Computed values

According to r2SCAN meta-GGA, Ba24Sr7PrO32 (space group R3m) (remark: 4f moments left out) has a net magnetic moment μ of 0.00 μ_B/atom. According to DFT (PBEsol), LiCr$_{2}$B$_{6}$ (space group P6/mmm, #191) has an enthalpy of formation of -0.36 eV/atom. According to r2SCAN0, Sr$_{8}$Zr$_{7}$MoO$_{24}$ (space group P$\bar{1}$, #2) has a net magnetic moment μ of 0.00 μ_B/atom. According to r2SCAN+rVV10, Ba$_{4}$ZrN$_{4}$ (space group P$\bar{1}$, #2) has an enthalpy of formation of -1.08 eV/atom. According to an optimally tuned hybrid (PBE-based), AgGaTe2 (space group I-42d) has a tuned short-range exact-exchange admixture of 30.3 % and a Wannier function spread (tuning orbital) of 3.18 Å². According to r2SCAN meta-GGA, RbKTeO$_{3}$ (space group P$\bar{3}$, #147) has an enthalpy of formation of -1.65 eV/atom. According to r2SCAN+rVV10, Pb15RuTe24 (space group P1) has a mean atomic volume of 33.3 Å³ per atom. According to r2SCAN meta-GGA, ilmenite-type ZnTiO3 (space group R-3) has a bulk modulus K of 194 GPa.